1. UTh4O10 (R-3m, #166): r2SCAN+U volume 14.5 Å³ per atom
2. RaMoO3 (P4/mmm): r2SCAN+U volume 14.0 Å³ per atom
3. CaRh3ZnSi (P-6m2): r2SCAN volume 16.6 Å³ per atom
4. AlTiMn2 (Fm-3m, #225): r2SCAN volume 13.4 Å³ per atom